Simulation summary

| Compound | Space group | System | Theory | Remark | Result |
|---|---|---|---|---|---|
| gaseous AlMe(OMe)2 | - | name: dimethoxo(methyl)aluminium | PBE0-D3(BJ)//ωB97X-D3(BJ) | not checked against measurements; the ion is at best metastable | adiabatic electron affinity 0.07 eV; negative-ion vertical detachment energy 1.00 eV |
| Mo(CH2CHCHCH2)* + O* → Mo(CH2CHCCH2)* + OH* on Mo(110) | - | - | r2SCAN+rVV10//rev-vdW-DF2 | this method puts whole depositions too far uphill; a bond is so stretched that an adsorbate may be little more than its pieces | energy of reaction with all species adsorbed separately 0.97 eV |
| rutile cell of 8 TiO2 formula units with substitution of 1 La for Ti and 1 Cl for O | - | stress-free orthorhombic cell (Imm2), most stable ordering examined, axes of the rutile prototype with a ≤ b | r2SCAN+rVV10 | not checked against measurements; undoped rutile TiO2 comes out much too soft; includes local shifts around the defects | mean Ti polar displacement along the a axis 0.101 Å; mean Ti polar displacement ⟨ub⟩ 0.101 Å; average Ti polar off-centering along c 0.000 Å |
| gas-phase reaction Sc(iPrCp)3 → Sc(iPrCp)2 + iPrCp | - | - | r2SCAN-D4//PBE0-D3(BJ) | not checked against measurements | DH_298 (bond dissociation enthalpy) 286.0 kJ/mol |
| beta-silicon nitride | P63/m, hexagonal | Bi-for-Si substitution (BiSi), overall spin moment 1 μB when the defect charge is 0, 0 μB when it is -1, metastable arrangement when it is -1 | r²SCAN | one charge is never the lowest (negative U); this method missed its lab check | acceptor ionization energy (0/1-) 1.10 eV; (0/1-) CTL below the CBM 3.88 eV |
| Al3Hf | I4/mmm, tetragonal | randomly located aluminum vacancy defects (V_Al), D0₂₂ structure, 6.2 defects per 100 lattice sites, i.e. 8% of the Al sublattice, static lattice, directionally averaged | LDA + Kubo-Greenwood on PBEsol geometries | not checked against measurements | ρ_res 110 uOhm cm; ρ_res/c (c = defect concentration) 18 μΩ cm per % of sites |
| aluminum nitride | P63mc, hexagonal | N vacancy at the threading screw dislocation (TSD) with b = c, pure screw, b = [0001] along its own line, minimum-energy core found, single defect in a cell 10.0 Å long along the line | HSE06 on r2SCAN geometries | not checked against measurements | ε(+1/0) − E_VBM in the bulk 4.23 eV; ε(0/-1) − E_VBM in the bulk 4.75 eV; ε(-1/-2) − E_VBM in the bulk 5.45 eV |
| O interstitial near the Si(110) interface with SiO2 | - | 0.7 Å into the Si from interface 1, bonded to 2 Si at charge 0, Fermi level at the VBM of Si, against O2 molecules | r²SCAN | one site in one model; not checked against measurements | formation energy, charge state 0 -3.10 eV |
| gas-phase dissociative attachment (e + TeH(SiH3) → SiH3 + TeH⁻) | - | - | r2SCAN-D4//ωB97X-D3(BJ) | not checked against measurements | thermochemical onset at 0 K 0.53 eV |
| the gas-phase dissociation RuI⁻ → Ru⁻ + I | - | - | ωB97M-V//ωB97X-D3(BJ) | not checked against measurements; includes a large, rough spin-orbit shift; an atom's spin-orbit lowering may be too small | E_diss at 0 K 3.23 eV |
| reaction N2H4(g) → 2 H2(g) + N2(g) | - | - | r2SCAN+rVV10//rev-vdW-DF2 | not checked against measurements | ΔE_elec of reaction -0.06 eV; free energy change of the reaction at 200 °C, 1 bar of each gas -1.73 eV; free energy change of the reaction at 300 °C, 1 bar of each gas -1.98 eV; free energy change of the reaction at 400 °C, 1 bar of each gas -2.23 eV |
| polar orthorhombic (Pca21) ZrO2 with Y on 6.25% of the cation sites and compensating vacancies on 1.56% of the O sites | - | (001) film at -3% biaxial strain, one quasi-random Zr30Y2O63 cell, uniform polarization reversal through the tetragonal structure | GGA-PBEsol | not checked against measurements | ΔEsw (switching barrier) 30.9 meV per formula unit; relative energy of the reversed state (initial state = 0, dopants not redistributed) 16.5 meV per formula unit; spontaneous polarization Ps (half the switched charge along c) 56.8 μC cm⁻² |
| amorphous In-Ga-Zn oxide (In:Ga:Zn = 4:2:3) | - | O atom (bonded to 1 In, 1 Ga and 1 Zn; 3.18 Å from the defect) at an O vacancy holding one H (charge +1; as H on metal; the missing O was bonded to 1 In, 1 Ga and 2 Zn; nearest metals Zn at 1.9 Å, Zn at 2.0 Å, Ga at 2.9 Å, Ga at 3.0 Å and In at 3.7 Å) | LAK on r2SCAN geometries | such values missed their lab check; a learned potential made the glass; includes a lasting rearrangement of the glass | ¹⁷O quadrupole coupling C_Q (eQV_zz/h) 5.52 MHz |
| wurtzite GaN with As on 2.08% of the anion sites | - | stress-free, Ga48N47As cell, single domain | HSE | not checked against measurements | piezoelectric constant e33 0.73 C/m²; piezoelectric constant e31 -0.39 C/m²; piezoelectric constant e15 -0.28 C/m²; e31,f -0.57 C/m² |
| baddeleyite-type hafnia | - | Ti interstitial defect (Ti_i), lowest formation energy configuration for each q | DD-r2SCAN | not checked against measurements | (4+/3+) CTL above the VBM 2.49 eV; pressure derivative of the (+4/+3) level position above the valence-band maximum -26 meV/GPa; pressure coefficient of the energy separation from the (+4/+3) level up to the CBM 33 meV/GPa |
| OH-terminated α-cristobalite SiO2(101) with 4.9 single Si-OH groups per nm² | - | band of the O-H stretch of hydrogen-bonded OH bonded to Si (2 modes per cell) at the reacting site before the step Hf-O-H* + SiCl4 → Hf-O-SiCl3* + HCl (earlier: HfCl4 binds at O-H and loses Cl as HCl, then H2O replaces the grafted group's Cl with OH, releasing HCl (three times)), 1.6 nm² supercell | rev-vdW-DF2 | such values missed their lab check in r2SCAN+rVV10 | intensity-weighted harmonic frequency ΣI_iω_i/ΣI_i 3206 cm-1 |
| alpha-Al2O3 | R-3c | Sb on Al's site, net spin 1 μB at charge -3 and 0 μB at charge -4, in a metastable form at charge -4 | DD-r2SCAN | one charge is never the lowest (negative U); an unsure charge correction | (3-/4-) CTL above the VBM 9.00 eV; (3-/4-) CTL below the CBM 1.15 eV |
| gaseous MoMeF3 | - | name: trifluoro(methyl)molybdenum | PBE0-D3(BJ)//ωB97X-D3(BJ) | not checked against measurements | IE_v 9.16 eV; IE_ad 8.73 eV; vertical electron affinity (VEA) 0.18 eV; adiabatic electron affinity 1.24 eV; negative-ion vertical detachment energy 2.32 eV |
| gas-phase dissociation SnCl4(PMe3) → SnCl4 + PMe3 | - | - | r2SCAN-D4//ωB97X-D3(BJ) | not checked against measurements | bond dissociation energy (BDE) at 0 K 0.98 eV |
| zinc-blende aluminum arsenide | F-43m, cubic | B interstitial defect (B_i), charge state +1 | r²SCAN | - | shortest B–As interatomic distance 1.85 Å; B–As stretching force constant for the nearest As atom 23.8 eV/Å²; shortest B–Al interatomic distance 2.02 Å; B–Al stretching force constant for the nearest Al atom 13.9 eV/Å²; 2nd shortest B-Al interatomic distance around B 3.15 Å; k_stretch(B–Al) for the 2nd closest Al atom to B 0.6 eV/Å² |
| S at the Cu(111)/Ta2N(0001) coincidence interface (trigonal Ta2N, Ta-terminated) | - | solute coverage 1 atom per 0.72 nm², 13:9 coincidence cell, 13.9° rotation, Ta2N strained -1.2% and -1.2% | RPBE | not checked against measurements; an idealized interface, with no sites tried inside the Ta2N | segregation energy at the preferred site with respect to the substitutional position in bulk Cu (negative = exothermic) -0.86 eV |
| mono-H-terminated Si(100)-(2×1) (one H bonded to each dimer atom) | - | etch step (*Si)2SiH2 + H(g) → (*Si)SiH3 + *Si• (H• breaking the Si-Si back bond; once the site has reacted with 1 H2), surface unit cell of 1.18 nm² | r2SCAN+rVV10 | this method missed its lab check on barriers; no saddle was found; semilocal DFT tends to lower or remove radicals' barriers | activation energy from the initial state 0.00 eV |
| C54 TiSi2(001) / 7 atomic planes of N-terminated rock-salt TiN(111) / bcc Mo(110) junction | - | stack order bottom-up, domain matching of 7:18:20 surface cells, strains within 3.1%, in-plane rotations of close-packed directions of 15° and 0° across successive interfaces, axis convention a < b < c | RPBE | the same calculation in r2SCAN missed its lab check; an idealized interface; a lower structure may exist | work of adhesion (between the lower TiSi2 and the TiN) 2.31 J/m²; adhesion energy between the TiN and the upper Mo 3.87 J/m² |
| bare TiN(100) versus amorphous SiO2 with 4.1 OH per nm² | - | initial uptake of tricarbonyl(trimethylenemethane)ruthenium after the inhibitor CF3COOH (100 Pa; a layer with a one-molecule gap in each cell wherever it stays), at 10 Pa precursor | transition-state theory on r2SCAN+rVV10 (no better than guessing on published processes) | this method missed its lab check on sticking probabilities; first steps on ideal surfaces, not a film's selectivity; one patch of a glass that a learned potential made; the limits are for a further step that takes 1 s or no time; the reference surface relaxed to a lower form; the slab has a lower form; this approach missed its lab check on selectivity; uptake on TiN(100) is rough | lower bound of log10 of the TiN(100)-to-SiO2 uptake-rate ratio at 150 °C -13.6; lower bound of log10 of the TiN(100)-to-SiO2 uptake-rate ratio at 250 °C -13.3; upper-bound log10 uptake-rate ratio TiN(100)/SiO2 at 150 °C -2.6; upper-bound log10 uptake-rate ratio TiN(100)/SiO2 at 250 °C -0.8 |